We ran r²SCAN on YIn3O6 (C2, #5) and found that its cell volume per atom is 14 Å3/atom.

We ran r²SCAN+U on CsFeO2 (P42/ncm, #138) and found that its cell volume per atom is 20 Å3/atom.

When Ti2NbO5 (C2) is calculated with r²SCAN+U, the cell volume per atom is 11 Å3/atom.

When TiGe3N5 (R-3m, #166) is calculated with r²SCAN, the cell volume per atom is 12 Å3/atom.

When CuRu3O12 (R3c, #161) is calculated with r²SCAN+U, the cell volume per atom is 19 Å3/atom.

When BiV3O6 (P21/c, #14) is calculated with r²SCAN+U+rVV10, the cell volume per atom is 11 Å3/atom.

When Sc2GeSe5 (P1, #1) is calculated with r²SCAN+rVV10, the cell volume per atom is 25 Å3/atom.

We ran r²SCAN+U+rVV10 on BiCrGeO5 (Pbam, #55) and found that its cell volume per atom is 12 Å3/atom.

We ran r²SCAN+rVV10 on IrP2O5 (P321, #150) and found that its cell volume per atom is 13 Å3/atom.

We ran r²SCAN on BaMnNi3ZnInGeAs (P4/nmm, #129) and found that its cell volume per atom is 18 Å3/atom.

When AlSn2Se5F (Pmm2, #25) is calculated with r²SCAN+rVV10, the cell volume per atom is 25 Å3/atom.

We ran LAK on Sr2Mg3ZnP4 (Pm) and found that its cell volume per atom is 23 Å3/atom.

When MnGeSbO6 (Pmn21) is calculated with r²SCAN+U, the cell volume per atom is 11 Å3/atom.

When InTiWN2 (P4/nmm) is calculated with r²SCAN, the cell volume per atom is 14 Å3/atom.

When Ti8Si (Pca21, #29) is calculated with r²SCAN, the cell volume per atom is 17 Å3/atom.

We ran r²SCAN+U on MnFeO2 (C2/m, #12) and found that its cell volume per atom is 11 Å3/atom.

We ran r²SCAN on Tl2Sb2SeS3 (P-1, #2) and found that its cell volume per atom is 30 Å3/atom.

When YGaO2 (P21/m, #11) is calculated with r²SCAN, the cell volume per atom is 15 Å3/atom.

We ran HSE on Tl(NO3)3 (R-3c, #167) and found that its cell volume per atom is 19 Å3/atom.

We ran r²SCAN on Al2V2O7 (P-1, #2) and found that its cell volume per atom is 9 Å3/atom.

We ran r²SCAN+rVV10 on CaB2C2 (Cmce, #64) and found that its cell volume per atom is 11 Å3/atom.

When Al2RhSe5 (Pmn21, #31) is calculated with r²SCAN+rVV10, the cell volume per atom is 23 Å3/atom.

When NiAl3O6 (R3, #146) is calculated with r²SCAN, the cell volume per atom is 9 Å3/atom.

When AlRuO3 (P-1, #2) is calculated with r²SCAN, the cell volume per atom is 10 Å3/atom.

We ran r²SCAN on Suzuki phase Li6MgF8 and found that its cell volume per atom is 9 Å3/atom.

We ran r²SCAN+rVV10 on GaSi2Sb (Cc, #9) and found that its cell volume per atom is 24 Å3/atom.

When Cu2NiWO5 (P-1, #2) is calculated with r²SCAN+U, the cell volume per atom is 12 Å3/atom.

When YAu4P2F (P1, #1) is calculated with r²SCAN+rVV10, the cell volume per atom is 18 Å3/atom.

When Fe3Pd2Pt (P4/mmm, #123) is calculated with r²SCAN, the cell volume per atom is 14 Å3/atom.

We ran r²SCAN+rVV10 on NbNi3P3 (P21/m) and found that its cell volume per atom is 13 Å3/atom.

When ScSbS3 (Pnma, #62) is calculated with r²SCAN+rVV10, the cell volume per atom is 23 Å3/atom.

We ran r²SCAN on CoMnN (P4/mmm, #123) and found that its cell volume per atom is 10 Å3/atom.